DFT results

cubic RuAl (Pm-3m), isolated 1.05 nm thick (110) slab, slab of 5 atomic layers, ordered F adlayer (7.9 atoms/nm²) on the top surface, 300 K, transport along [001] / PBEsol on rescaled r²SCAN geometries (remark: not checked against measurements; functionals differ widely on its moments) / ballistic electrical conductance per unit width with a rigid -0.2 eV shift of the Fermi level 17.1 G₀/nm / ballistic electrical conductance per unit width with a rigid -0.1 eV shift of the Fermi level 15.7 G₀/nm / ballistic electrical conductance per unit width with a rigid +0.1 eV shift of the Fermi level 13.0 G₀/nm / ballistic electrical conductance per unit width with a rigid +0.2 eV shift of the Fermi level 12.9 G₀/nm
WSi2 (I4/mmm), free-standing 0.68 nm thick (110) film, 3 atomic layers, with 5.6 F atoms/nm² adsorbed in an ordered layer on the top face, 300 K, current along [1-10] / r²SCAN (remark: not checked against measurements; magnetic here, unlike the bulk, perhaps spuriously) / ballistic conductance divided by width (G_b/W) 4.65 G₀/nm / Sharvin conductance per unit area 0.529 ×10¹⁵ S/m² / ballistic conductance per unit area relative to bulk 4.03 / conductivity normalised by its bulk value at the same constant τ 2.40 / majority-spin ballistic conductance fraction G_maj/(G_maj + G_min) 52 % / ballistic conductance relative to the clean film along the same crystal direction 0.665
W (Im-3m), free-standing 2.92 nm thick (110) film, 13 atomic layers, 300 K, current along [001] / RPBE on rescaled r²SCAN geometries (remark: not checked against measurements) / ballistic electrical conductance per unit width with a rigid -0.2 eV shift of the Fermi level 35.1 G₀/nm / ballistic electrical conductance per unit width with a rigid -0.1 eV shift of the Fermi level 35.2 G₀/nm / ballistic electrical conductance per unit width with a rigid +0.1 eV shift of the Fermi level 40.4 G₀/nm / ballistic electrical conductance per unit width with a rigid +0.2 eV shift of the Fermi level 43.8 G₀/nm
cubic Rh (Fm-3m), isolated 1.14 nm thick (100) slab, slab of 6 atomic layers, ordered N adlayer (6.9 atoms/nm²) on the top surface, 300 K, transport along [001] / r²SCAN (remark: not checked against measurements) / ballistic electrical conductance per unit width with a rigid -0.2 eV shift of the Fermi level 20.0 G₀/nm / ballistic electrical conductance per unit width with a rigid -0.1 eV shift of the Fermi level 20.8 G₀/nm / ballistic electrical conductance per unit width with a rigid +0.1 eV shift of the Fermi level 21.6 G₀/nm / ballistic electrical conductance per unit width with a rigid +0.2 eV shift of the Fermi level 20.9 G₀/nm
cubic Mo (Im-3m), isolated 0.67 nm thick (110) slab, conduction along [001] at 300 K, 3 atomic planes thick / PBEsol on rescaled r²SCAN geometries (remark: not checked against measurements) / ballistic electrical conductance per unit width with a rigid -0.2 eV shift of the Fermi level 15.4 G₀/nm / ballistic electrical conductance per unit width with a rigid -0.1 eV shift of the Fermi level 14.0 G₀/nm / ballistic electrical conductance per unit width with a rigid +0.1 eV shift of the Fermi level 13.9 G₀/nm / ballistic electrical conductance per unit width with a rigid +0.2 eV shift of the Fermi level 14.8 G₀/nm
orthorhombic TiSi2 (Fddd), isolated 0.64 nm thick (001) slab, [100] transport at 300 K, thickness of 3 atomic layers, lattice parameters ordered a < b < c / r²SCAN (remark: not checked against measurements) / ballistic electrical conductance per unit width with a rigid -0.2 eV shift of the Fermi level 4.82 G₀/nm / ballistic electrical conductance per unit width with a rigid -0.1 eV shift of the Fermi level 5.11 G₀/nm / ballistic electrical conductance per unit width with a rigid +0.1 eV shift of the Fermi level 5.56 G₀/nm / ballistic electrical conductance per unit width with a rigid +0.2 eV shift of the Fermi level 5.78 G₀/nm
Ir (Fm-3m), free-standing 0.95 nm thick (110) film, 7 atomic layers, 300 K, current along [001] / PBEsol + non-self-consistent spin-orbit coupling on rescaled r²SCAN geometries (remark: not checked against measurements) / ballistic conductance divided by width (G_b/W) 14.3 G₀/nm / Sharvin conductance per unit area 1.17 ×10¹⁵ S/m² / ballistic conductance per unit area relative to bulk 0.601 / conductivity normalised by its bulk value at the same constant τ 0.262
cubic NiAl (Pm-3m), isolated 0.72 nm thick (100) slab, 5 atomic planes, both outermost planes Al, [011] transport at 300 K / PBEsol on rescaled r²SCAN geometries (remark: not checked against measurements; a slightly lower magnetic state may exist) / ballistic conductance divided by width (G_b/W) 11.9 G₀/nm / Sharvin conductance per unit area 1.29 ×10¹⁵ S/m² / ballistic conductance per unit area relative to bulk 1.25 / conductivity normalised by its bulk value at the same constant τ 1.14
Ru (P63/mmc), free-standing 1.07 nm thick (0001) film, 5 atomic layers, with 7.9 N atoms/nm² adsorbed in an ordered layer on the top face, 300 K, current along [11-20] / RPBE on rescaled r²SCAN geometries (remark: not checked against measurements) / ballistic electrical conductance per unit width with a rigid -0.2 eV shift of the Fermi level 16.2 G₀/nm / ballistic electrical conductance per unit width with a rigid -0.1 eV shift of the Fermi level 16.5 G₀/nm / ballistic electrical conductance per unit width with a rigid +0.1 eV shift of the Fermi level 16.6 G₀/nm / ballistic electrical conductance per unit width with a rigid +0.2 eV shift of the Fermi level 17.7 G₀/nm
cubic Cu (Fm-3m), isolated 0.76 nm thick (110) slab, slab of 6 atomic layers, ordered F adlayer (5.5 atoms/nm²) on the top surface, 300 K, transport along [001] / RPBE on rescaled r²SCAN geometries (remark: not checked against measurements) / ballistic conductance divided by width (G_b/W) 8.00 G₀/nm / Sharvin conductance per unit area 0.795 ×10¹⁵ S/m² / ballistic conductance per unit area relative to bulk 0.757 / conductivity normalised by its bulk value at the same constant τ 0.552 / ballistic conductance relative to the clean film along the same crystal direction 0.812
hexagonal MoP (P-6m2), isolated 0.8 nm thick (0001) slab, 5-atomic-layer slab, Mo termination on both surfaces, ordered Cl overlayer adsorbed on the upper one at a coverage of 5.5 atoms/nm², 300 K, current ∥ [1-100] / RPBE on rescaled r²SCAN geometries (remark: not checked against measurements; the adsorbed atoms are so close that they probably repel and overlap) / ballistic electrical conductance per unit width with a rigid -0.2 eV shift of the Fermi level 8.87 G₀/nm / ballistic electrical conductance per unit width with a rigid -0.1 eV shift of the Fermi level 8.03 G₀/nm / ballistic electrical conductance per unit width with a rigid +0.1 eV shift of the Fermi level 6.13 G₀/nm / ballistic electrical conductance per unit width with a rigid +0.2 eV shift of the Fermi level 6.44 G₀/nm
hexagonal Co (P6_3/mmc), isolated 0.99 nm thick (0001) slab, conduction along [1-100] at 300 K, 5 atomic planes thick / RPBE on rescaled PBEsol geometries (remark: not checked against measurements; a lower magnetic state may have been missed) / ballistic conductance divided by width (G_b/W) 15.8 G₀/nm / Sharvin conductance per unit area 1.20 ×10¹⁵ S/m² / ballistic conductance per unit area relative to bulk 1.16 / conductivity normalised by its bulk value at the same constant τ 1.18 / majority-spin ballistic conductance fraction G_maj/(G_maj + G_min) 40 %
TaN (P-6m2), free-standing 2.16 nm thick (0001) film, 15 atomic layers, both faces Ta-terminated, 300 K, current along [1-100] / PBEsol on rescaled r²SCAN geometries (remark: not checked against measurements; functionals differ widely on its moments) / ballistic electrical conductance per unit width with a rigid -0.2 eV shift of the Fermi level 11.1 G₀/nm / ballistic electrical conductance per unit width with a rigid -0.1 eV shift of the Fermi level 10.5 G₀/nm / ballistic electrical conductance per unit width with a rigid +0.1 eV shift of the Fermi level 7.59 G₀/nm / ballistic electrical conductance per unit width with a rigid +0.2 eV shift of the Fermi level 6.33 G₀/nm
tetragonal MoSi2 (I4/mmm), isolated 1.13 nm thick (110) slab, slab of 5 atomic layers, ordered H adlayer (5.6 atoms/nm²) on the top surface, 300 K, transport along [1-10] / PBEsol on rescaled r²SCAN geometries (remark: not checked against measurements) / ballistic conductance divided by width (G_b/W) 4.76 G₀/nm / Sharvin conductance per unit area 0.326 ×10¹⁵ S/m² / ballistic conductance per unit area relative to bulk 2.68 / conductivity normalised by its bulk value at the same constant τ 2.03 / ballistic conductance relative to the clean film along the same crystal direction 0.802
cubic CoSi2 (Fm-3m), isolated 0.71 nm thick (100) slab, 5-atomic-layer slab, Si termination on both surfaces, ordered F overlayer adsorbed on the upper one at a coverage of 7.1 atoms/nm², 300 K, current ∥ [001] / r²SCAN (remark: not checked against measurements) / ballistic electrical conductance per unit width with a rigid -0.2 eV shift of the Fermi level 7.55 G₀/nm / ballistic electrical conductance per unit width with a rigid -0.1 eV shift of the Fermi level 6.96 G₀/nm / ballistic electrical conductance per unit width with a rigid +0.1 eV shift of the Fermi level 6.76 G₀/nm / ballistic electrical conductance per unit width with a rigid +0.2 eV shift of the Fermi level 6.58 G₀/nm
tetragonal NbAs (I4_1md), isolated 0.59 nm thick (001) slab, asymmetric slab of 4 atomic layers, ordered Cl adlayer (8.3 atoms/nm²) on the Nb-terminated top surface, 300 K, transport along the higher-conductivity in-plane <100> direction / RPBE on rescaled r²SCAN geometries (remark: not checked against measurements) / ballistic conductance divided by width (G_b/W) 5.13 G₀/nm / Sharvin conductance per unit area 0.670 ×10¹⁵ S/m² / ballistic conductance per unit area relative to bulk 12.5 / conductivity normalised by its bulk value at the same constant τ 9.22 / ballistic conductance relative to the clean film along the same crystal direction 1.86
tetragonal TaP (I4_1md), isolated 0.5 nm thick (100) slab, conduction along [010] at 300 K, 3 atomic planes thick / r²SCAN (remark: not checked against measurements; magnetic here, unlike the bulk, perhaps spuriously) / ballistic electrical conductance per unit width with a rigid -0.2 eV shift of the Fermi level 3.39 G₀/nm / ballistic electrical conductance per unit width with a rigid -0.1 eV shift of the Fermi level 3.30 G₀/nm / ballistic electrical conductance per unit width with a rigid +0.1 eV shift of the Fermi level 2.24 G₀/nm / ballistic electrical conductance per unit width with a rigid +0.2 eV shift of the Fermi level 2.92 G₀/nm
orthorhombic NiSi (Pnma), isolated 1.84 nm thick (010) slab, slab of 11 atomic layers, ordered N adlayer (3.5 atoms/nm²) on the top surface, 300 K, transport along [100] / PBEsol on rescaled r²SCAN geometries (remark: not checked against measurements) / ballistic electrical conductance per unit width with a rigid -0.2 eV shift of the Fermi level 11.3 G₀/nm / ballistic electrical conductance per unit width with a rigid -0.1 eV shift of the Fermi level 11.2 G₀/nm / ballistic electrical conductance per unit width with a rigid +0.1 eV shift of the Fermi level 12.1 G₀/nm / ballistic electrical conductance per unit width with a rigid +0.2 eV shift of the Fermi level 12.8 G₀/nm
CuAl2 (I4/mcm), free-standing 1.84 nm thick (110) film, 17 atomic layers, both faces Al-terminated and cut 1.35 Å above the next Al layer, with 4.9 O atoms/nm² adsorbed in an ordered layer on the top face, 300 K, current along [001] / PBEsol on rescaled r²SCAN geometries (remark: not checked against measurements) / ballistic conductance divided by width (G_b/W) 14.9 G₀/nm / Sharvin conductance per unit area 0.627 ×10¹⁵ S/m² / ballistic conductance per unit area relative to bulk 0.548 / conductivity normalised by its bulk value at the same constant τ 0.352 / ballistic conductance relative to the clean film along the same crystal direction 0.722
cubic Au (Fm-3m), isolated 1.19 nm thick (111) slab, conduction along [10-1] at 300 K, 5 atomic planes thick / r²SCAN (remark: not checked against measurements) / ballistic electrical conductance per unit width with a rigid -0.2 eV shift of the Fermi level 14.0 G₀/nm / ballistic electrical conductance per unit width with a rigid -0.1 eV shift of the Fermi level 14.2 G₀/nm / ballistic electrical conductance per unit width with a rigid +0.1 eV shift of the Fermi level 14.3 G₀/nm / ballistic electrical conductance per unit width with a rigid +0.2 eV shift of the Fermi level 14.3 G₀/nm
RhAl (Pm-3m), free-standing 3.01 nm thick (111) film, 35 atomic layers, both faces Al-terminated, 300 K, current along [10-1] / RPBE on rescaled r²SCAN geometries (remark: not checked against measurements) / ballistic conductance divided by width (G_b/W) 14.6 G₀/nm / Sharvin conductance per unit area 0.371 ×10¹⁵ S/m² / ballistic conductance per unit area relative to bulk 0.883 / conductivity normalised by its bulk value at the same constant τ 0.675
cubic Pt (Fm-3m), isolated 0.69 nm thick (110) slab, conduction along [001] at 300 K, 5 atomic planes thick / GGA-PBEsol (remark: not checked against measurements) / ballistic conductance divided by width (G_b/W) 17.0 G₀/nm / Sharvin conductance per unit area 1.90 ×10¹⁵ S/m² / ballistic conductance per unit area relative to bulk 0.871 / conductivity normalised by its bulk value at the same constant τ 0.667
Al3Sc (Pm-3m), free-standing 0.71 nm thick (111) film, 3 atomic layers, with 3.5 F atoms/nm² adsorbed in an ordered layer on the top face, 300 K, current along [10-1] / PBEsol on rescaled r²SCAN geometries (remark: not checked against measurements) / ballistic electrical conductance per unit width with a rigid -0.2 eV shift of the Fermi level 3.59 G₀/nm / ballistic electrical conductance per unit width with a rigid -0.1 eV shift of the Fermi level 2.49 G₀/nm / ballistic electrical conductance per unit width with a rigid +0.1 eV shift of the Fermi level 3.70 G₀/nm / ballistic electrical conductance per unit width with a rigid +0.2 eV shift of the Fermi level 3.59 G₀/nm
cubic Ta (Im-3m), isolated 1.17 nm thick (110) slab, conduction along [1-1-1] at 300 K, 5 atomic planes thick / PBEsol on rescaled r²SCAN geometries (remark: not checked against measurements) / ballistic conductance divided by width (G_b/W) 20.0 G₀/nm / Sharvin conductance per unit area 1.33 ×10¹⁵ S/m² / ballistic conductance per unit area relative to bulk 0.741 / conductivity normalised by its bulk value at the same constant τ 0.579